First-principles data

Compound, System, Theory, Remark, Result
"atomic Br adsorbed on Si(100)-(2×1), with one Cl on each dimer atom", coverage 0.85 per nm², r2SCAN+rVV10, a bond of the surface opens, adsorption-induced vacuum level shift -0.11 eV; magnitude of the net Hirshfeld spin moment on the adsorbate 0.12 μ_B
"Si2H6 adsorbed on Ge(100)-(2×1), with one Cl on each dimer atom", "coverage 0.78 per nm², intact", r2SCAN+rVV10, "at best metastable, as a reacted form is lower in r2SCAN+rVV10", adsorption-induced vacuum level shift 0.04 eV
Si₂H₆ over fluorinated m-HfO₂(001) (7.6 F_br per nm²), "coverage 0.95 per nm², intact", r2SCAN+rVV10, "one of several forms of this termination; the surface is metastable, as it has a lower form", adsorption-induced vacuum level shift -0.31 eV